First-principles data

PbSrZr2O6 (Amm2)
functional: PBE
calculated energy band gap: 3.5 eV